Calculated properties

Cd2 Hg1 S1 Se2 (space group P1) by HSE06 hybrid DFT => K0 53 GPa
N1 O2 Zr8 (space group P3̄m1) by r²SCAN+D3(BJ) => electronic density of states near the Fermi level (within about 0.4 eV) 0.704 states/eV per atom
Mg-La-Zn compound Mg₂LaZn₃ (space group P6/mmm), Cd at the Mg position (CdMg), on 1 of 12 sublattice sites by vdW-DF-C09 (remark: doubtful: it includes the strain energy of another functional's geometry) => substitution energy -0.20 eV
delafossite silver aluminum oxide (space group R3̄m) by HSE06 hybrid DFT => strong optical absorption onset E_onset at 10 μm⁻¹ 4.260 eV, reflectance R at λ = 589 nm 14.68 %, optical constant n at 589 nm 2.242, optical extinction coefficient at a wavelength of 589 nm 0.000, optical constant n at 193 nm 1.737, optical extinction coefficient at a wavelength of 193 nm 1.732